{"compound": "BaSn2P2", "space_group": "R-3m", "method": "r2SCAN+rVV10", "ε_2^inter(3 eV)": 24, "ε_2^inter(5 eV)": 7.0}
{"compound": "Ga₆Zn₇", "space_group": "#166", "method": "DFT-r2SCAN", "ε_2^inter(3 eV)": 7.9, "ε_2^inter(5 eV)": 1.6}
{"compound": "Mo₄NbHf", "space_group": "#65", "method": "DFT-r2SCAN", "ε_2^inter(3 eV)": 23, "ε_2^inter(5 eV)": 16}
{"compound": "InY₆Ge₂Se₃", "space_group": "#12", "method": "r2SCAN+rVV10", "ε_2^inter(3 eV)": 7.5, "ε_2^inter(5 eV)": 6.9}
{"compound": "CoAgTe₄", "space_group": "#12", "method": "r2SCAN+rVV10", "ε_2^inter(3 eV)": 13, "ε_2^inter(5 eV)": 5.4}
{"compound": "YPd2Sn", "space_group": "P63/mmc", "method": "DFT-r2SCAN", "ε_2^inter(0.5 eV)": 36, "ε_2^inter(0.75 eV)": 36, "ε_2^inter(1 eV)": 19, "ε_2^inter(1.25 eV)": 15, "ε_2^inter(1.5 eV)": 12, "ε_2^inter(2 eV)": 4.5}
{"compound": "GaRh₂Sr₂", "space_group": "#15", "method": "DFT-r2SCAN", "ε_2^inter(0.5 eV)": 44, "ε_2^inter(0.75 eV)": 35, "ε_2^inter(1 eV)": 21, "ε_2^inter(1.25 eV)": 19, "ε_2^inter(1.5 eV)": 18, "ε_2^inter(2 eV)": 18}
{"compound": "CoMn₂Si", "space_group": "#139", "method": "DFT-r2SCAN", "ε_2^inter(3 eV)": 22, "ε_2^inter(5 eV)": 8.8}